Computed values

Within r2SCAN+U shifted to the HSE06 gap, ZrV2F8 (C2/m) is found to have a principal refractive index at 589 nm (axis nearly normal to the ab plane) of 1.56, a refractive index for 589 nm light polarised at an angle of 6° to the a-axis of 1.67 and an index of refraction for b-polarized light (589 nm) of 1.69.
Within r²SCAN, YAuZn4 (Cmcm) is found to have a volume of 17.8 A^3/atom.
Y2NbPd9 (P4/mmm) was studied in r²SCAN, where its modulus of rigidity equals 75.1 GPa, its E equals 195 GPa, its transverse contraction ratio equals 0.29, its mass per unit volume equals 10.3 g/cm^3, its bulk modulus of elasticity equals 158 GPa and its A^U equals 0.17.
Within r2SCAN+rVV10, CsHoS2 (R-3m) is found to have a principal component of the electric field gradient at the cesium site of -18.5 ×10²¹ V/m², a cesium electric field gradient (EFG) asymmetry parameter of 0.00, a magnitude of e²qQ/h at the Cs site of 1.53 MHz, a maximum cesium nuclear quadrupole resonance (NQR) frequency of 0.328 MHz, a principal component of the electric field gradient at the sulfur site of -0.28 ×10²¹ V/m² and a sulfur electric field gradient (EFG) asymmetry parameter of 0.00.
Within r2SCAN+rVV10 shifted to the HSE06 gap, K5PtO2Te (P4/mmm) is found to have a calculated absorption edge offset above Eg of 1.04 eV, a direct absorption onset at α = 10 μm⁻¹ of 4.24 eV, an absorption coefficient at 589 nm from direct transitions of 0.0060 per μm and a limiting efficiency of a 0.5-micrometre-thick solar cell based on the direct absorption spectrum of 6.5 %.
YAc3P2N6 (P-3m1) was studied in r²SCAN, where its effective mass of electrons in the (001) plane equals 0.75 m_0 and its c-axis electron effective mass equals 0.74 m_0.
LuNiGe2 (Cmcm) was studied in r²SCAN, where its unscreened Drude plasma frequency ħω_p equals 4.74 eV, its minimum Drude plasma frequency over polarization directions equals 3.58 eV, its lowest bulk plasmon energy equals 16.97 eV, its solar energy absorption of an opaque layer equals 44 %, its VLT (10 nm film) equals 26 % and its spectral extent of optical hyperbolicity equals 0.00 eV.
Co3CuN (Pm-3m) was studied in r²SCAN, where its L* equals 78, its color coordinate a* equals -3, its b* coordinate in CIELAB colour space equals 6 and its CIE 1976 a,b chroma equals 7.
Within r2SCAN+rVV10, Rb3La3ZrSe8 (R-3m) is found to have a magnitude of e²qQ/h at the La site of 32.2 MHz, a maximum lanthanum nuclear quadrupole resonance (NQR) frequency of 6.90 MHz, a principal component of the electric field gradient at the zirconium site of 0.48 ×10²¹ V/m², a zirconium electric field gradient (EFG) asymmetry parameter of 0.00, a magnitude of e²qQ/h at the Zr site of 2.05 MHz and a maximum zirconium nuclear quadrupole resonance (NQR) frequency of 0.614 MHz.
MoAl3 (Immm) was studied in r²SCAN, where its density of states at the Fermi level equals 0.33 per eV per atom.
C3H9NOSi (P21/c) was studied in r2SCAN+rVV10, where its principal component of the electric field gradient at the oxygen site equals 19.5 ×10²¹ V/m², its oxygen electric field gradient (EFG) asymmetry parameter equals 0.31, its magnitude of e²qQ/h at the O site equals 12.1 MHz and its maximum oxygen nuclear quadrupole resonance (NQR) frequency equals 3.56 MHz.
Li2PdIn (F-43m) was studied in r²SCAN, where its C11 equals 76.5 GPa, its C12 equals 60.5 GPa and its C44 equals 41.2 GPa.
ZrPt2Ag (P4/mmm) was studied in r²SCAN, where its Drude plasma frequency equals 4.79 eV, its √⟨v_F²⟩ equals 7.45 ×10⁵ m/s, its electrical resistivity times electron MFP equals 16.5 ×10⁻¹⁶ Ω m², its lowest free-carrier plasma energy equals 4.01 eV, its Drude plasma energy (maximum over directions) equals 5.14 eV and its ρλ product along the best axis equals 14.0 ×10⁻¹⁶ Ω m².
Y4GeTe2Se (P2/m) was studied in r2SCAN+rVV10, where its Drude plasma frequency equals 3.53 eV, its √⟨v_F²⟩ equals 5.94 ×10⁵ m/s, its electrical resistivity times electron MFP equals 24.6 ×10⁻¹⁶ Ω m², its lowest free-carrier plasma energy equals 2.86 eV, its Drude plasma energy (maximum over directions) equals 3.95 eV and its ρλ product along the best axis equals 20.3 ×10⁻¹⁶ Ω m².
Within r²SCAN, VMnB4 (P6/mmm) is found to have an interband part of Im ε(ω) at a photon energy of 3 eV of 13 and an interband part of Im ε(ω) at a photon energy of 5 eV of 7.4.
Sr6Nb2O11 (P1) was studied in r²SCAN, where its effective mass of holes at 4° to the b-axis equals 3.9 m_0 and its m* of holes at 7° from the normal to (100) equals 9.7 m_0.